Simulation summary

rev-vdW-DF2 run on surface decomposition of MoOI₄* to MoI₄* + O* on the Si termination of Mo₃Si(110) (remark: this method missed its lab check) finished: activation barrier relative to the adsorbed reactant = 0.41 eV, transition-state energy relative to the gas-phase reactant = -3.88 eV
ωB97M-V/SMD//B3LYP-D4 with 12 explicit outer waters run on Rh(OH)(H₂O)₅²⁺ (aq), six-coordinate octahedral, total spin 0 finished: mean net charge of the outer water shell from IAO population analysis = 0.64 e
B3LYP-D4/C-PCM with no outer waters run on [Ru(NH₂OH)(H₂O)₅]³⁺(aq), octahedral, doublet, ligand bound by 1 amine N, protonated at O on N; ligand, in any protonation state: hydroxylamine finished: Ru–N coordination bond length for the ligand's amine group = 2.067 Å, shortest Ru–Ow bond distance = 2.028 Å, greatest ruthenium–oxygen bond length to an aqua ligand = 2.126 Å
harmonic transition-state theory on RPBE//rev-vdW-DF2 run on RuH(PF₂)₂(PF₃)₂* → RuH(PF₂)(PF₃)₂* + PF₂* on Ru(0001) (remark: the saddle has no imaginary mode on a rigid slab; the path may not begin at the reactant's pose) finished: log10 of the reverse rate constant in s⁻¹ at 300 °C, per site at unit coverages = 7.6
r2SCAN run on Al (Fm-3m), in shear on (110) along [1-10], other stresses relaxed finished: length of the most stretched Al–Al bond at 17.5% shear strain = 2.976 Å
r2SCAN+rVV10 run on initially bare anatase TiO2(101), after adsorbing 3.4 HF per nm², 1.16 nm² cell (remark: a rebuilt layer, which a real surface needn't reach) finished: N_broken (back bonds, per cell) = 2
rev-vdW-DF2 run on the reaction CH3CHCH* → CH2CHCH* + H* on Si-terminated hexagonal MoSi2(10-11) finished: stretched C-H bond length in the TS geometry (bond breaking) = 1.67 Å, imaginary frequency of the transition state (magnitude, rigid slab) = 798 cm^-1, Bader charge on the adsorbate in the transition state (net) = -1.20 e, ZPVE correction to the forward barrier height = -0.17 eV
PBEsol + Boltzmann transport with a constant mean free path run on MoP₂ (No. 36), structure optimized with r2SCAN, axes chosen so that b > c > a (remark: not checked against measurements) finished: three-axis average of the transverse orbital MR at a field-mean free path product of 100 T nm = 0.50 %, three-axis average of the transverse orbital MR at a field-mean free path product of 1000 T nm = 27 %, longitudinal orbital MR (three-axis average, field × mean free path = 100 T nm) = 0.079 %, longitudinal orbital MR (three-axis average, field × mean free path = 1000 T nm) = 4.2 %
TASK run on near-interfacial V_O in an amorphous HfO₂/In₃GaZn₂O₈ bilayer, both layers amorphous, site with 2 Hf and 1 Zn neighbors in amorphous HfO₂, 2.0 Å away from interface 1 (remark: one site in one model; shallow levels aren't counted; a lower structure may be missing) finished: stable charge state across the a-In₃GaZn₂O₈ band gap = 2 e
optB88-vdW on rev-vdW-DF2 geometries run on bare α-Al₂O₃(0001) slab, ordered monolayer of the amine C12H27N (R-NH2 → RNH2*, R = dodecyl) (remark: this kind of calculation missed its lab check) finished: packing density with the lowest energy per molecule among 2.56, 3.41 and 5.11 = 2.56 molecules/nm²
r2SCAN+rVV10 run on bare W(110), tricarbonyl(trimethylenemethane)ruthenium adsorbed on a full inhibitor layer of pyridine (bound by pyridine → C5H4N* + ½ H2; 4.7 per nm²), less one molecule per cell,, 1.48 nm² cell finished: closest approach of the molecule's O to any inhibitor H atom = 2.60 Å, h(Ru) of the precursor above the uppermost heavy atom of the unperturbed layer = 2.3 Å, q_Bader of the adsorbed molecule = -0.04 e
HSE06 run on monoclinic ZrO₂ (No. 14), Ga(Zr) finished: shortest Ga–O bond length, q = +1 = 1.87 Å, off-center displacement of Ga (charge state +1) = 0.46 Å, shortest Ga–O bond length, q = -1 = 1.93 Å, off-center displacement of Ga (charge state -1) = 0.17 Å
RPBE on r2SCAN geometries run on Hf (No. 194), Bi_Hf at the (0001) I2 stacking fault (remark: not checked against measurements) finished: ΔE_seg (site adjacent to the fault plane, nearest position, negative = segregation favored) = -0.575 eV
transition-state theory with Eckart tunneling on PW6B95-D3(BJ)//ωB97X-D3(BJ) run on gas-phase reaction Hf(CH3O)(MeCp)2(CH3) + SiH3OH → Hf(OSiH3)(CH3O)(MeCp)(CH3) + MeCpH, second reactant: a molecular model of a lone silanol, in its smallest model; surface modeled: silica; MeCpH: 1-methylcyclopentadiene (remark: not checked against measurements) finished: common logarithm of the high-pressure limiting rate coefficient in cm³ molecule⁻¹ s⁻¹ at 100 °C = -23.7, common logarithm of the high-pressure limiting rate coefficient in cm³ molecule⁻¹ s⁻¹ at 200 °C = -22.0, common logarithm of the high-pressure limiting rate coefficient in cm³ molecule⁻¹ s⁻¹ at 300 °C = -20.9, common logarithm of the high-pressure limiting rate coefficient in cm³ molecule⁻¹ s⁻¹ at 400 °C = -20.1
a collision-limit estimate on ωB97M-V//PBE0-D3(BJ) run on gas-phase reaction TiCp2Cl2 → TiCpCl2 + Cp (remark: not checked against measurements; unsure, as CCSD(T) disagrees) finished: maximum possible log10 k∞ at 200 °C, k∞ in s⁻¹ = -1.9, maximum possible log10 k∞ at 300 °C, k∞ in s⁻¹ = 2.1, maximum possible log10 k∞ at 400 °C, k∞ in s⁻¹ = 4.9
r2SCAN+rVV10 run on hydroxylated wurtzite ZnO(0001) with 5.6 bridging OH per nm², in which 5.5 OH per nm² have been swapped for Cl, surface unit cell of 1.08 nm² (remark: the polar slab has an unscreened field) finished: N_broken (back bonds, per cell) = 0.0
DD-RSH-CAM run on wurtzite BeO, La(Be) (remark: this charge state isn't settled) finished: shortest La–O bond length, q = +2 = 2.12 Å, off-center displacement of La (charge state +2) = 0.06 Å, shortest La–O bond length, q = +1 = 2.13 Å, off-center displacement of La (charge state +1) = 0.06 Å, shortest La–O bond length, q = 0 = 2.19 Å, off-center displacement of La (charge state 0) = 0.10 Å
ωB97X-D3(BJ) run on gaseous Mo(PhEt), name: (ethylbenzene)molybdenum finished: ZPE = 4.318 eV
PBEsol on HSE06 geometries run on diamond cubic Si, Cᵢ–Ge(Si) complex, charge +1, spin 1/2, about Cs symmetry, nucleus: Si with 1 C at 1.85 Å and 3 Si at 2.34 to 2.45 Å, 1.85 Å from the atom with the most spin (remark: sensitive to the k-mesh) finished: Voronoi spin population of the atom = 0.018 electrons
ωB97X-D3(BJ) run on gaseous W(PF3)3⁺, doublet, cation of: tris(trifluorophosphine)tungsten finished: length of the shortest bond between central W and ligand P = 2.261 Å, max. central atom-ligand distance d(W-P) = 2.287 Å, minimum P-W-P angle = 84 degrees, largest P–W–P bond angle = 92 degrees
RPBE on r2SCAN+rVV10 geometries run on single Ta atom on freestanding 1H-MoTe₂ monolayer with one Te vacancy in the top Te layer (remark: the same calculation in r2SCAN+rVV10 missed its lab check) finished: binding energy at the most stable site, relative to the free atom (positive = bound) = 6.18 eV, penetration transition-state energy vs. free atom = -3.88 eV, energy at the most stable site relative to an adatom on the pristine sheet = -4.51 eV, relative energy of the pass-through transition state (zero: adatom on pristine sheet) = -2.22 eV
PBEsol run on Co_6 cluster on the clean distorted cubic TaN(100) surface, lowest-energy isomer identified, without surface reaction (remark: the same calculation in r2SCAN+rVV10 missed its lab check; a soft, vacancy-free slab, unlike the real crystal; the flat form isn't level) finished: energy released per atom when isolated adatoms aggregate into the cluster (positive if exothermic) = 0.75 eV, ΔE per atom relative to bulk metal = 1.17 eV, Eb = (E_slab + n E_atom − E_cluster/slab)/n = 4.65 eV, fragmentation energy, N → 4 + 2 atoms, both fragments adsorbed = 1.21 eV, fragmentation energy, N → 3 + 3 atoms, both fragments adsorbed = 1.43 eV
scalar-relativistic r2SCAN run on an isolated pair of neutral Li and Cd atoms, lowest electronic state found, the interaction energy over the bare nuclei's repulsion (remark: not checked against measurements) finished: screening function χ at an internuclear separation of 2.4 Å = -5.71e-06, screening function χ at an internuclear separation of 2.6 Å = -0.000231
a collision-limit estimate on ωB97M(2)//PBE0-D3(BJ) run on gas-phase reaction As(CF3)Cl2 → AsCl2 + CF3 (remark: not checked against measurements) finished: maximum possible log10 k∞ at 200 °C, k∞ in s⁻¹ = -7.4, maximum possible log10 k∞ at 300 °C, k∞ in s⁻¹ = -2.8, maximum possible log10 k∞ at 400 °C, k∞ in s⁻¹ = 0.4